Simulation summary

Ca2MnWO6 in P21/c, (010) surface, ending in O over O; r2SCAN+U; offset of occupied surface levels above the VB edge 0.26 eV; isotropic part of the surface stress tensor (positive for tension) 0.5 N/m
BaYCuTe3(011) surface in Cmcm, Cu termination above Te; r2SCAN+rVV10; offset of occupied surface levels above the VB edge 0.23 eV; isotropic part of the surface stress tensor (positive for tension) 0.8 N/m
SrAgTeF in P4/nmm, (101) surface, ending in Sr over AgF; r2SCAN meta-GGA; offset of occupied surface levels above the VB edge 0.42 eV; isotropic part of the surface stress tensor (positive for tension) -0.3 N/m
SrMgAsF(101) surface in P4/nmm, Sr termination above MgF; r2SCAN meta-GGA; offset of occupied surface levels above the VB edge 0.23 eV; isotropic part of the surface stress tensor (positive for tension) 0.3 N/m
tetragonal SrHfO3 in I4/mcm, (100) surface, ending in O over SrHfO; r2SCAN meta-GGA; offset of occupied surface levels above the VB edge 0.27 eV; isotropic part of the surface stress tensor (positive for tension) 0.5 N/m
BaZr2F10(11-2) surface in C2/c, F (out of 3 F) termination above 2 F, 2 F (out of 3 F) and F; r2SCAN meta-GGA; offset of occupied surface levels above the VB edge 0.67 eV; isotropic part of the surface stress tensor (positive for tension) 0.8 N/m
δ′-strontium metasilicate(001) surface, O termination above SrO; r2SCAN meta-GGA; offset of occupied surface levels above the VB edge 0.77 eV; energy of the lowest unoccupied surface state below the CBM 0.32 eV; isotropic part of the surface stress tensor (positive for tension) 1.0 N/m
two-layer pseudowollastonite (monocalcium silicate), (11-1) slab, Ca termination above O, SiO, O and Ca; r2SCAN meta-GGA; offset of occupied surface levels above the VB edge 1.11 eV; isotropic part of the surface stress tensor (positive for tension) 0.5 N/m
BaCuScSeS2(011) surface in Cmcm, Cu termination above SeS; r2SCAN meta-GGA; offset of occupied surface levels above the VB edge 0.44 eV; isotropic part of the surface stress tensor (positive for tension) 1.0 N/m
Al2GeSe(101) surface in I-42d, half a layer of Al termination above Se; r2SCAN meta-GGA; offset of occupied surface levels above the VB edge 0.55 eV; energy of the lowest unoccupied surface state below the CBM 0.53 eV; isotropic part of the surface stress tensor (positive for tension) 1.8 N/m
CuInSnSe4(100) surface in I-4, Se termination above half a layer of Se and CuInSn; r2SCAN+rVV10; offset of occupied surface levels above the VB edge 0.21 eV; isotropic part of the surface stress tensor (positive for tension) 0.0 N/m
low-temperature germanium(IV) sulfide(100) surface in Fdd2, half a layer of Ge termination above S; r2SCAN+rVV10; offset of occupied surface levels above the VB edge 0.88 eV; isotropic part of the surface stress tensor (positive for tension) 0.0 N/m
cubic perovskite caesium cadmium fluoride(210) surface, half a layer of CsF termination above CdF2; r2SCAN meta-GGA; offset of occupied surface levels above the VB edge 0.13 eV; energy of the lowest unoccupied surface state below the CBM 0.22 eV; isotropic part of the surface stress tensor (positive for tension) 0.2 N/m
Ba2RuF8 in C2/m, (20-1) surface, ending in F over F and Ba; r2SCAN meta-GGA; offset of occupied surface levels above the VB edge 0.15 eV; isotropic part of the surface stress tensor (positive for tension) 0.3 N/m
LaAsO4 (lanthanum orthoarsenate) in I41/a, (101) slab, La termination above O; r2SCAN meta-GGA; offset of occupied surface levels above the VB edge 0.24 eV; isotropic part of the surface stress tensor (positive for tension) 0.8 N/m
TaVO5(101) surface in Pnma, O termination above 2 O and V; r2SCAN meta-GGA; offset of occupied surface levels above the VB edge 2.11 eV; isotropic part of the surface stress tensor (positive for tension) 0.7 N/m